Simulation summary

- lead zirconate titanate 50/50 (Pb2ZrTiO6) [P4/mmm], P = 5 GPa, initial space group Cmmm: revTPSS enthalpy difference with respect to the P4/mmm structure 0.000 meV/atom
- barium zirconium tin oxide (Ba2ZrSnO6) [Fm-3m], pressurized to 8 GPa: MACE-MPA-0 (machine-learned potential) enthalpy difference with respect to the P4/mmm structure -20.90 meV/atom